First-principles data

1. TaPt3 (Pm-3m), -1% biaxial strain in the (110) plane: DFT (r2SCAN) density of states N(E) averaged over approximately EF ± 0.2 eV 1.172 states/eV per atom, Fermi velocity averaged over the Fermi surface 2.656 10⁵ m/s, strain energy Es 2.719 meV/atom, average in-plane stress (tensile positive) -2.693 GPa
2. Cu2MnHfS4 (I-42m), +2% biaxial strain in the (010) plane: PET-OMat-S (machine-learned potential) V/N 20.7 Å³ per atom
3. Sn4PbMgSe6 (C2/m, No. 12): hybrid DFT (HSE06) calculated minimum direct energy gap 0.752 eV, median energy of optical transitions 2.669 eV
4. MgTa2S4 (Imm2, No. 44), at p = 4 GPa: DFT (r2SCAN) a 3.308 Å, lattice parameter b 13.17 Å, unit cell dimension c 5.671 Å, calculated density 6.916 g/cm3, mean nearest-neighbour (NN) spacing 2.465 Å
5. MnZnF4 (Pnc2, No. 30): r2SCAN+rVV10 (remark: not the ground state) effective mass of electrons 0.47 m_0
6. ZrNbO4 (R-3m, No. 166): DFT (PBEsol) V/N 10.4 Å³ per atom
7. GeIn2S4 (I-4m2, No. 119): DFT (PBEsol) enthalpy of formation -0.39 eV atom⁻¹
8. Ni2Mo2AgCu3 (P4mm, No. 99): DFT (PBEsol) V/N 12.7 Å³ per atom
9. GeTiO3 (P4mm), on the lattice of GeZrO3: optB88-vdW calculated band-gap energy 1.89 eV
10. Co3Al2 (R-3m, No. 166): MACE-MPA-0 (machine-learned potential) elastic tensor component C44 28.39 GPa, Voigt-Reuss-Hill Poisson ratio ν_VRH 0.359, isotropic aggregate VP 5.529 km/s, transverse sound velocity vt of the polycrystalline aggregate 2.591 km/s, Debye temperature from elastic constants 372.1 K
11. Rh3Li2 (R-3m, No. 166), using the Rh3Ni2 cell parameters: DFT (r2SCAN) density of states N(E) averaged over approximately EF ± 0.2 eV 0.721 states/eV per atom
12. Zr5Zn2C3 (R-3m, No. 166): hybrid DFT (HSE06) density of states N(E) averaged over approximately EF ± 0.2 eV 0.365 states/eV per atom
13. SrP (P6_3/mmc, No. 194), starting from the NiAs-type structure: DFT (r2SCAN) density of states N(E) averaged over approximately EF ± 0.2 eV 1.127 states/eV per atom, Fermi velocity averaged over the Fermi surface 3.132 10⁵ m/s, relative energy E_rel (reference: C2/m structure) 299.0 meV/atom
14. B7N3Sb2As2 (P1, No. 1): hybrid DFT (HSE06) strong-absorption onset (α = 10 μm⁻¹) 3.253 eV, reflectance at 589 nm 27.76 %, n(589 nm) 3.227, extinction coefficient k at 589 nm 0.001, n(193 nm) 3.268, extinction coefficient k at 193 nm 2.292
15. Fe2InN (P6_3/mmc, No. 194): SevenNet-0 (machine-learned potential) Hill-averaged shear modulus GH 12.79 GPa, Young's modulus E in the Hill approximation 35.79 GPa, elastic tensor component C11 100.8 GPa, elastic tensor component C12 80.54 GPa, elastic tensor component C13 31.81 GPa, elastic tensor component C33 73.89 GPa
16. KRhGeS4 (Imma, No. 74): WC enthalpy of formation -0.51 eV atom⁻¹
17. FeTi2Ge2 (P4/mbm, No. 127): SevenNet-0 (machine-learned potential) bulk modulus 111 GPa
18. NbPtS2Se2 (Cm, No. 8): rev-vdW-DF2 enthalpy of formation -0.65 eV atom⁻¹
19. Ti3GaN (Cmcm, No. 63): DFT (PBEsol) a 3.069 Å, lattice parameter b 10.52 Å, unit cell dimension c 8.224 Å, calculated density 5.686 g/cm3, mean nearest-neighbour (NN) spacing 2.184 Å
20. Ge2SiN4 (I-42d, No. 122), -1% uniaxial strain parallel to [001]: DFT (r2SCAN) V/N 10.7 Å³ per atom
21. Y2Ni3TlGe4 (P-4m2, No. 115): DFT (r2SCAN) enthalpy of formation -0.51 eV atom⁻¹
22. NiCu4Al2 (R-3m, No. 166), +2.4% uniaxial strain parallel to [11-20]: r2SCAN+rVV10 V/N 12.2 Å³ per atom
23. In3GaAsSb3 (Pm): PET-MAD-S 1.6 (machine-learned potential) (remark: without LO-TO splitting) top zone-centre optical mode 227 cm-1
24. C9H8BrNO2 (P-1), at 6 GPa: r2SCAN+D3(BJ) calculated band-gap energy 1.52 eV